In-site Sn (Sn$_\text{In}$) (site 1 of 2) in ordered In$_{0.6}$Ga$_{0.4}$P$_{0.4}$Sb$_{0.6}$ (C2, #5) (1 out of 9) was studied in DFT (r2SCAN) (remark: doubtful: the k-mesh, or the interpolation on it, may be too coarse), where its average bond length at the dopant site (4 nearest neighbors) equals 2.745 Å.
Within DFT (r2SCAN), Br substituting for Sn in alpha-Sn (Fd-3m) (1 in 32) is found to have an average bond length at the dopant site (4 nearest neighbors) of 3.151 Å and a change in cell volume per atom of -0.221 %.
Within hybrid DFT (HSE06), vanadium-site Na (Na$_\text{V}$) in tetragonal lanthanum orthovanadate (1 out of 6) is found to have an average bond length at the dopant site (4 nearest neighbors) of 2.261 Å and a change in cell volume per atom of 2.576 %.
Within DFT (r2SCAN), Cu-site Se (Se$_\text{Cu}$) in La$_{2}$Cu$_{2}$O$_{5}$ (Pbam, #55) (1 out of 8) (remark: doubtful: the cell's symmetry or starting geometry may have kept it from a lower structure) is found to have an average bond length at the dopant site (4 nearest neighbors) of 1.985 Å.
Within hybrid DFT (HSE06), Ga-site Mo (Mo$_\text{Ga}$) in Ga$_{2}$S$_{2}$Te (I4$_{1}$md, #109) (1 out of 16) (remark: doubtful: the run may have ended in a false, metastable or unconverged electronic or spin state) is found to have an average bond length at the dopant site (4 nearest neighbors) of 2.410 Å.
Si-site Sn (Sn$_\text{Si}$) (site 1 of 2) in silicon dioxide (P2$_{1}$2$_{1}$2$_{1}$, #19) (doped with 6.25% tin) was studied in DFT (r2SCAN), where its average bond length at the dopant site (4 nearest neighbors) equals 1.935 Å and its change in cell volume per atom equals 3.228 %.
Ga-site Hg (Hg$_\text{Ga}$) in BaGaAl (P4/nmm, #129) (1 out of 8) was studied in DFT (r2SCAN), where its average bond length at the dopant site (4 nearest neighbors) equals 2.819 Å.
Within DFT (r2SCAN), Te-site As (As$_\text{Te}$) in zinc blende mercuric telluride (doped with 3.7% arsenic) is found to have an average bond length at the dopant site (4 nearest neighbors) of 2.580 Å.
Within DFT (r2SCAN), Zn-site Mo (Mo$_\text{Zn}$) in ZnN$_{6}$ (C2, #5) (doped with 12.5% molybdenum) (remark: doubtful: a label or description may not fit the structure that was computed) is found to have an average bond length at the dopant site (4 nearest neighbors) of 2.029 Å.
C-site Br (Br$_\text{C}$) in Sc$_{4}$C$_{3}$ (I$\bar{4}$3d, #220) (1 out of 12) was studied in DFT (r2SCAN), where its average bond length at the dopant site (4 nearest neighbors) equals 2.606 Å and its change in cell volume per atom equals 4.953 %.
Cd-site Sb (Sb$_\text{Cd}$) (site 1 of 2) in ordered Cd$_{0.5}$Zn$_{0.5}$S$_{0.75}$Se$_{0.25}$ (R3m, #160) (1 out of 8) was studied in DFT (r2SCAN) (remark: doubtful: the cell's symmetry or starting geometry may have kept it from a lower structure), where its average bond length at the dopant site (4 nearest neighbors) equals 2.712 Å.
O-site Ge (Ge$_\text{O}$) in ceria (cerium(IV) oxide) (doped with 6.25% germanium) was studied in DFT (PBEsol), where its average bond length at the dopant site (4 nearest neighbors) equals 2.424 Å and its change in cell volume per atom equals 7.048 %.
Within hybrid DFT (HSE06), Se-site S (S$_\text{Se}$) (next to 3 Be and 1 Mg) in MgBe$_{2}$Se$_{3}$ (Cc, #9) (doped with 4.17% sulfur) is found to have an average bond length at the dopant site (4 nearest neighbors) of 2.244 Å.
Within DFT (r2SCAN), Li-site Sn (Sn$_\text{Li}$) in antifluorite lithia (doped with 6.25% tin) is found to have an average bond length at the dopant site (4 nearest neighbors) of 2.360 Å and a change in cell volume per atom of 18.11 %.
Within DFT (r2SCAN), Na substituting for W in scheelite-type BaWO4 (I41/a) (1 in 8) is found to have an average bond length at the dopant site (4 nearest neighbors) of 2.367 Å and a change in cell volume per atom of 0.169 %.
Ge-site Ag (Ag$_\text{Ge}$) in thortveitite-type scandium digermanate (1 out of 6) was studied in DFT (r2SCAN), where its average bond length at the dopant site (4 nearest neighbors) equals 1.996 Å and its change in cell volume per atom equals 1.705 %.